Calculated properties

## low quartz (SiO2), sulfur dopant on an oxygen site neighboring a gallium dopant on a silicon site, most favourable atomic arrangement for each defect charge
DD-r2SCAN results
remark: the supercell may bias an open shell's anisotropy; not checked against measurements
slope of the formation energy with tensile biaxial strain in the (001) plane (charge 0): -108 meV/%
slope of the formation energy with tensile strain under uniaxial stress along [100] (charge 0, minimum over orientations): -88 meV/%
slope of the formation energy with tensile strain under uniaxial stress along [100] (charge 0, maximum over orientations): -4 meV/%

## pristine GaN(10-10), F atom (in C5HF6O2; bonded to C, and to Ga of the surface) of reacted hexafluoroacetylacetone (enol) (split into C5HF6O2 (on Ga and N) and H (on N)), θ = 1.01 nm⁻²
r2SCAN on r2SCAN+rVV10 geometries results
remark: other products may be lower
Bader charge of F (ground state): -0.65 e
Bader charge of F (with the core hole, counting its charge): 0.02 e
adsorbate's gain of Bader electrons with the core hole (which overstates the charge transfer): 0.16

## gas-phase dissociative electron attachment e⁻ + Ni(OH)(iPr-amd) → Ni(iPr-amd)⁻ (rearranged) + OH, iPr-amd: N,N'-diisopropylacetamidinato
PBE0-D3(BJ)//ωB97X-D3(BJ) results
remark: not checked against measurements; lacks the spin-orbit correction
thermochemical threshold energy at 0 K: 3.41 eV

## reaction Ru(C2H5)Cp(CO)2* → Ru(cyclo[CCHCHCHCH])(C2H5)(CO)2* + H* on Ru(10-15) precovered with 11.8 H per nm², A = 1.69 nm²
RPBE//rev-vdW-DF2 results
remark: only an estimate, as no saddle converged; the reactant is unbound in this method, so this means little
activation barrier from the adsorbed reactant: 0.72 eV

## uncovered Ta(110) surface, reaction AlMe3 → AlMe2* + Me* (dissociative adsorption), surface supercell of 1.23 nm²
r2SCAN+rVV10 results
Bader charge of the reacting Ta atom at the transition state: 0.18 e
Bader charge of the reacting Al atom at the transition state: 1.64 e
Bader charge of the reacting C atom at the transition state: -0.76 e

## amorphous ternary oxide containing indium and gallium in a mole ratio of 1 to 5, O atom (bonded to 1 In and 2 Ga at 1.82 to 2.08 Å) (the lower in coupling of 2 such), undefected host, quenched structure no. 5
r2SCAN results
remark: such values missed their lab check; a learned potential made the glass
quadrupole coupling C_Q of ¹⁷O: 3.25 MHz
field-gradient asymmetry η: 0.53

## an O vacancy with added 2 H near the interface of SiO2 on Si0.75Ge0.25(001) strained to Si, 0.3 Å into the Si0.75Ge0.25 from interface 1
r2SCAN results
remark: one site in one model; shallow levels aren't counted
stable charge across the gap of Si0.75Ge0.25: 0.00 e

## W/o-ZrO2/W stack in short circuit ((001)-oriented Pca2_1 film, (110)-oriented metal), 10 cation planes thick, bcc W strained to fit the film, abrupt single-domain model, polarization counted from cubic fluorite, at the interface that the polarization points toward
r2SCAN+rVV10 results
remark: not checked against measurements
distance from the film's outermost cations to the electrode's first plane: 2.56 Å
buckling of the electrode's first plane: 0.33 Å
Bader charge of the nearer half of the electrode: 0.02 e/nm²
mean Bader charge of the film's outermost O: -1.26 e
greatest height of the film's O beyond its outermost cations: 0.94 Å

## gaseous LaCl3(py), name: trichloro(pyridine)lanthanum
binary-encounter-Bethe (BEB) theory on Hartree-Fock orbitals with an ωB97M-V threshold results
remark: not checked against measurements
total electron-impact ionization cross section at 100 eV: 24.9 Å²
total electron-impact ionization cross section at 200 eV: 19.5 Å²
total electron-impact ionization cross section at 500 eV: 11.3 Å²
total electron-impact ionization cross section at 1000 eV: 6.85 Å²

## gaseous MoH2F, name: fluorodihydridomolybdenum
binary-encounter-Bethe (BEB) theory on G0W0 levels//ωB97X-D3(BJ) results
remark: not checked against measurements
electron-impact ionization rate coefficient (Maxwellian electrons, kT = 2 eV): 2.6e-16 m³/s
electron-impact ionization rate coefficient (Maxwellian electrons, kT = 3 eV): 2e-15 m³/s
electron-impact ionization rate coefficient (Maxwellian electrons, kT = 5 eV): 1.2e-14 m³/s
electron-impact ionization rate coefficient (Maxwellian electrons, kT = 10 eV): 5.8e-14 m³/s

## cleavage of the Si–O bond of a Si(OH)2-O unit in the ring cluster Si(OH)2O(SiH2O)3 (modelling SiO2) by H2PO4⁻ in aqueous solution, 3 additional explicit water molecules, 1 M etchant, associative mechanism
ωB97M-V/SMD//B3LYP-D4 results
remark: this method missed its lab check
electronic energy of the reactant complex relative to the separated reactants: -56.3 kJ/mol
electronic energy of the first transition state relative to the separated reactants (Si-O forms): -33.4 kJ/mol
electronic energy of the first intermediate relative to the separated reactants (adduct): -37.8 kJ/mol
electronic energy of the second transition state relative to the separated reactants (H transfer): 2.2 kJ/mol
electronic energy of the second intermediate relative to the separated reactants (adduct): -7.4 kJ/mol
electronic energy of the third transition state relative to the separated reactants (Si-O breaks): -2.7 kJ/mol

## adsorbate-free β-Ga2O3(010) surface, band of the symmetric Si-C stretch of CH3 bonded to Si (one mode per cell) at the reacting site after the step SiMe3(NMe2) → SiMe3* + NMe2*, simulation cell of 1.4 nm²
PBEsol results
remark: not checked against measurements; the product may have lower forms
infrared intensity (per cell, field normal to the surface): 1.2 km/mol